Task: estimate the HSE06 on r2SCAN geometries result for a Zn atom (neighbours O at 1.94, 2.00 and 2.03 Å; nearest metal Zn at 2.74 Å; 2.17 Å from the defect) at an O vacancy holding one H (charge 0; as H on metal; the missing O was bonded to 3 In and 1 Zn; nearest metals In at 1.8 Å, Zn at 2.2 Å, In at 2.5 Å, In at 2.7 Å and In at 2.8 Å) in amorphous InGaZnO4 of low density (5.53 g/cm³) (remark: not checked against measurements; a learned potential made the glass; it may ionize in a larger cell; the isotropic part lacks core polarization; this form is never the stable one in HSE06).
Answer: isotropic ⁶⁷Zn hyperfine coupling 246 MHz, principal ⁶⁷Zn hyperfine value (smallest in size) 234 MHz, principal ⁶⁷Zn hyperfine value (middle in size) 238 MHz and principal ⁶⁷Zn hyperfine value (largest in size) 267 MHz